DFT results

amorphous In-Zn oxide (In:Zn = 1:3), O atom (neighbours Zn at 1.98 Å (which has 4 O), Zn at 2.00 Å (4 O), Zn at 2.06 Å (4 O), Zn at 2.09 Å (4 O)), defect-free, quenched sample 1, 1 eV broadening, energy scale calibrated to ZnO's measured peak by r2SCAN with a full core hole (remark: such values missed their lab check; a learned potential made the glass) -> O K-edge absorption onset at a cross section of 0.25 Mb 532.03 eV, spectral centroid Ec of the oxygen K-edge absorption in the range 528 to 548 eV 538.34 eV, O K-edge XANES peak energy (peak 1 of 3) 534.2 eV, hν at the 2nd of 3 O K-edge absorption maxima 539.0 eV, energy position of peak 3 of 3 in the O K-edge absorption spectrum 543.6 eV
non-crystalline InGaZnO4, O atom (neighbours Ga at 1.97 Å (which has 5 O), Zn at 2.11 Å (5 O), In at 2.16 Å (5 O), In at 2.33 Å (4 O); 3.54 Å from the defect) at an O vacancy (charge 0; the missing O was bonded to 2 In, 1 Ga and 1 Zn; nearest metals In at 1.9 Å, Zn at 2.0 Å, Ga at 2.0 Å, In at 2.1 Å and Zn at 3.3 Å), broadening of 1 eV, energy axis shifted so the ZnO peak matches experiment by r2SCAN with a full core hole (remark: such values missed their lab check; a learned potential made the glass) -> O K-edge absorption onset at a cross section of 0.25 Mb 531.93 eV, spectral centroid Ec of the oxygen K-edge absorption in the range 528 to 548 eV 538.41 eV, O K-edge XANES peak energy (peak 1 of 3) 534.2 eV, hν at the 2nd of 3 O K-edge absorption maxima 542.1 eV, energy position of peak 3 of 3 in the O K-edge absorption spectrum 545.4 eV
amorphous In-Ga-Zn oxide (In:Ga:Zn = 1:3:2), O atom (neighbours Ga at 1.87 Å (which has 4 O), In at 2.08 Å (5 O), In at 2.48 Å (6 O)), defect-free, quenched sample 1, 1 eV broadening, energy scale calibrated to ZnO's measured peak by r2SCAN with half a core hole (remark: such values missed their lab check; a learned potential made the glass) -> O K-edge absorption onset at a cross section of 0.25 Mb 531.18 eV, spectral centroid Ec of the oxygen K-edge absorption in the range 528 to 548 eV 538.43 eV, O K-edge XANES peak energy (peak 1 of 3) 534.1 eV, hν at the 2nd of 3 O K-edge absorption maxima 536.6 eV, energy position of peak 3 of 3 in the O K-edge absorption spectrum 539.9 eV
amorphous In-Ga-Zn-O (In:Ga:Zn = 1:3:6), hydroxyl's O at interstitial H (charge +1) by r2SCAN with half a core hole (remark: such values missed their lab check; a learned potential made the glass; some sites aren't minima in HSE06; some sites include a lasting rearrangement of the glass) -> mean of 15 site-resolved O K-edge NEXAFS onsets (threshold of 0.25 Mb, spectra broadened by 1 eV and calibrated to the experimental peak of ZnO) 533.76 eV, lowest site-resolved O K-edge NEXAFS onset (15 sites, threshold of 0.25 Mb, spectra broadened by 1 eV and calibrated to the experimental peak of ZnO) 532.99 eV, maximum O K-edge absorption onset over 15 sites (cross-section threshold 0.25 Mb, 1 eV broadening, calibrated to the measured ZnO peak) 534.50 eV, standard deviation (1σ) of the O K-edge absorption onset over 15 sites 0.44 eV, O K-edge absorption onset averaged over the 3 sites bonded to 1 Ga and 1 Zn (0.25 Mb threshold, 1 eV broadening, calibrated to the measured ZnO peak) 534.10 eV, O K-edge absorption onset averaged over the 3 sites bonded to 1 In and 2 Zn (0.25 Mb threshold, 1 eV broadening, calibrated to the measured ZnO peak) 533.27 eV
amorphous In2O3, O atom (neighbours In at 2.06 Å (which has 6 O), In at 2.11 Å (6 O), In at 2.17 Å (5 O)), defect-free, quenched sample 3, 1 eV broadening, energy scale calibrated to ZnO's measured peak by r2SCAN with a full core hole (remark: such values missed their lab check; a learned potential made the glass) -> O K-edge absorption onset at a cross section of 0.25 Mb 531.03 eV, spectral centroid Ec of the oxygen K-edge absorption in the range 528 to 548 eV 538.38 eV, O K-edge XANES peak energy (peak 1 of 3) 533.1 eV, hν at the 2nd of 3 O K-edge absorption maxima 537.6 eV, energy position of peak 3 of 3 in the O K-edge absorption spectrum 540.2 eV
amorphous In-Ga-Zn-O (In:Ga:Zn = 1:1:4), mean spectrum of 32 random O atoms, no defects present, broadening width 1 eV, energy scale anchored to the peak measured in ZnO by r2SCAN with half a core hole (remark: such values missed their lab check; a learned potential made the glass) -> O K-edge absorption onset at a cross section of 0.25 Mb 531.89 eV, spectral centroid Ec of the oxygen K-edge absorption in the range 528 to 548 eV 538.81 eV, position of the only O K-edge absorption peak 537.0 eV
a-InGaO (In:Ga = 1:1), O atom (neighbours In at 2.06 Å (which has 5 O), In at 2.08 Å (6 O), In at 2.14 Å (6 O)), defect-free, melt-quenched sample 4, broadened by 1 eV, energy scale aligned to the experimental peak of ZnO by r2SCAN with half a core hole (remark: such values missed their lab check; a learned potential made the glass) -> O K-edge absorption onset at a cross section of 0.25 Mb 531.28 eV, spectral centroid Ec of the oxygen K-edge absorption in the range 528 to 548 eV 538.37 eV, O K-edge XANES peak energy (peak 1 of 4) 533.2 eV, hν at the 2nd of 4 O K-edge absorption maxima 536.0 eV, energy position of peak 3 of 4 in the O K-edge absorption spectrum 538.7 eV, O K-edge XANES peak energy (peak 4 of 4) 545.7 eV
amorphous In-Ga-Zn oxide (In:Ga:Zn = 5:1:3), O atom (neighbours Ga at 1.82 Å (which has 4 O), Ga at 1.87 Å (3 O), Zn at 2.04 Å (5 O); 3.13 Å from the defect) at an O vacancy (charge 0; the missing O was bonded to 1 Ga and 2 Zn; nearest metals Ga at 1.6 Å, Zn at 1.7 Å, Zn at 1.8 Å, In at 3.0 Å and Ga at 3.4 Å), 1 eV broadening, energy scale calibrated to ZnO's measured peak by LAK with a full core hole on r2SCAN geometries (remark: such values missed their lab check; a learned potential made the glass) -> O K-edge absorption onset at a cross section of 0.25 Mb 531.44 eV, spectral centroid Ec of the oxygen K-edge absorption in the range 528 to 548 eV 538.82 eV, O K-edge XANES peak energy (peak 1 of 2) 536.5 eV, hν at the 2nd of 2 O K-edge absorption maxima 541.1 eV
a-InZnO (In:Zn = 1:1), O atom (neighbours Zn at 1.93 Å (which has 5 O), In at 2.12 Å (6 O), In at 2.15 Å (6 O), In at 2.27 Å (6 O)), defect-free, melt-quenched sample 3, broadened by 1 eV, energy scale aligned to the experimental peak of ZnO by r2SCAN with a full core hole (remark: such values missed their lab check; a learned potential made the glass) -> O K-edge absorption onset at a cross section of 0.25 Mb 532.01 eV, spectral centroid Ec of the oxygen K-edge absorption in the range 528 to 548 eV 538.47 eV, O K-edge XANES peak energy (peak 1 of 3) 533.6 eV, hν at the 2nd of 3 O K-edge absorption maxima 537.6 eV, energy position of peak 3 of 3 in the O K-edge absorption spectrum 541.4 eV
non-crystalline Ga2O3, O atom (of a hydroxyl; neighbours Ga at 1.95 Å (which has 5 O), Ga at 1.96 Å (5 O); H at 0.975 Å; 0.98 Å from the defect) at interstitial H (charge +1; as a hydroxyl; nearest metals Ga at 2.3 Å, Ga at 2.4 Å, Ga at 2.5 Å, Ga at 2.7 Å and Ga at 3.1 Å), broadening of 1 eV, energy axis shifted so the ZnO peak matches experiment by r2SCAN with half a core hole (remark: such values missed their lab check; a learned potential made the glass) -> O K-edge absorption onset at a cross section of 0.25 Mb 534.42 eV, spectral centroid Ec of the oxygen K-edge absorption in the range 528 to 548 eV 540.61 eV, O K-edge XANES peak energy (peak 1 of 3) 536.0 eV, hν at the 2nd of 3 O K-edge absorption maxima 540.1 eV, energy position of peak 3 of 3 in the O K-edge absorption spectrum 543.4 eV
amorphous In-Ga-Zn-O (In:Ga:Zn = 5:1:6), O atom (neighbours Zn at 1.87 Å (which has 4 O), Zn at 1.87 Å (4 O), Zn at 1.93 Å (4 O)), defect-free, melt-quenched sample 3, broadened by 1 eV, energy scale aligned to the experimental peak of ZnO by r2SCAN with a full core hole (remark: such values missed their lab check; a learned potential made the glass) -> O K-edge absorption onset at a cross section of 0.25 Mb 531.59 eV, spectral centroid Ec of the oxygen K-edge absorption in the range 528 to 548 eV 538.78 eV, O K-edge XANES peak energy (peak 1 of 3) 535.2 eV, hν at the 2nd of 3 O K-edge absorption maxima 542.6 eV, energy position of peak 3 of 3 in the O K-edge absorption spectrum 546.3 eV
amorphous In-Ga-Zn oxide (In:Ga:Zn = 2:1:2), O atom (neighbours Zn at 1.94 Å (which has 4 O), Zn at 2.05 Å (4 O), In at 2.15 Å (6 O), In at 2.21 Å (5 O)), defect-free, quenched sample 4, 1 eV broadening, energy scale calibrated to ZnO's measured peak by r2SCAN with half a core hole (remark: such values missed their lab check; a learned potential made the glass) -> O K-edge absorption onset at a cross section of 0.25 Mb 531.58 eV, spectral centroid Ec of the oxygen K-edge absorption in the range 528 to 548 eV 538.63 eV, position of the only O K-edge absorption peak 536.8 eV
amorphous In-Ga-Zn-O (In:Ga:Zn = 1:1:2), O atom (of a hydroxyl; neighbours Zn at 2.13 Å (which has 4 O), In at 2.17 Å (5 O), In at 2.39 Å (5 O); H at 1.018 Å; 1.02 Å from the defect) at interstitial H (charge +1; as a hydroxyl; nearest metals In at 2.5 Å, Zn at 2.5 Å, In at 2.7 Å, In at 2.7 Å and Zn at 2.7 Å), broadening of 1 eV, energy axis shifted so the ZnO peak matches experiment by r2SCAN with a full core hole (remark: such values missed their lab check; a learned potential made the glass) -> O K-edge absorption onset at a cross section of 0.25 Mb 533.12 eV, spectral centroid Ec of the oxygen K-edge absorption in the range 528 to 548 eV 539.11 eV, O K-edge XANES peak energy (peak 1 of 3) 534.5 eV, hν at the 2nd of 3 O K-edge absorption maxima 539.5 eV, energy position of peak 3 of 3 in the O K-edge absorption spectrum 546.0 eV
amorphous In-Ga-Zn-O (In:Ga:Zn = 10:1:1), O atom (of a hydroxyl; neighbours In at 2.23 Å (which has 6 O), In at 2.35 Å (6 O), In at 2.41 Å (6 O); H at 0.971 Å; 0.97 Å from the defect) at interstitial H (charge +1; as a hydroxyl; nearest metals In at 2.5 Å, In at 2.6 Å, In at 2.6 Å, In at 2.9 Å and In at 3.1 Å), broadening of 1 eV, energy axis shifted so the ZnO peak matches experiment by r2SCAN with a full core hole (remark: such values missed their lab check; a learned potential made the glass) -> O K-edge absorption onset at a cross section of 0.25 Mb 533.20 eV, spectral centroid Ec of the oxygen K-edge absorption in the range 528 to 548 eV 538.90 eV, O K-edge XANES peak energy (peak 1 of 2) 535.6 eV, hν at the 2nd of 2 O K-edge absorption maxima 538.8 eV
amorphous In-Ga-Zn oxide (In:Ga:Zn = 3:1:2), O atom (neighbours Ga at 1.81 Å (which has 4 O), Zn at 1.87 Å (4 O), In at 2.27 Å (6 O)), defect-free, quenched sample 3, rearranged to a lower form, 1 eV broadening, energy scale calibrated to ZnO's measured peak by r2SCAN with half a core hole (remark: such values missed their lab check; a learned potential made the glass) -> O K-edge absorption onset at a cross section of 0.25 Mb 531.84 eV, spectral centroid Ec of the oxygen K-edge absorption in the range 528 to 548 eV 539.10 eV, O K-edge XANES peak energy (peak 1 of 3) 533.5 eV, hν at the 2nd of 3 O K-edge absorption maxima 536.6 eV, energy position of peak 3 of 3 in the O K-edge absorption spectrum 543.9 eV
amorphous In-Ga-Zn-O (In:Ga:Zn = 4:2:3), O atom (of a hydroxyl; neighbours In at 2.08 Å (which has 6 O), In at 2.20 Å (5 O); H at 0.971 Å; 0.97 Å from the defect) at interstitial H (charge +1; as a hydroxyl; nearest metals Ga at 2.4 Å, Zn at 2.5 Å, In at 2.5 Å, Zn at 2.7 Å and In at 2.7 Å), broadening of 1 eV, energy axis shifted so the ZnO peak matches experiment by r2SCAN with half a core hole (remark: such values missed their lab check; a learned potential made the glass) -> O K-edge absorption onset at a cross section of 0.25 Mb 533.09 eV, spectral centroid Ec of the oxygen K-edge absorption in the range 528 to 548 eV 539.90 eV, O K-edge XANES peak energy (peak 1 of 2) 535.1 eV, hν at the 2nd of 2 O K-edge absorption maxima 538.7 eV